DFT results

[rev-vdW-DF2] Pt2SnSSe5 (No. 156), (0001)-plane biaxial strain: -3.6%, cell clamped out of plane: D(E) averaged from about 0.2 eV below to about 0.2 eV above EF = 0.122 states/eV per atom, E_strain = 37.64 meV per atom, mean in-plane normal stress in the tension-positive convention = -8.138 GPa
[DFT-r2SCAN] PdNi2Si4 (palladium nickel silicide) (No. 166): D(E) averaged from about 0.2 eV below to about 0.2 eV above EF = 0.257 states/eV per atom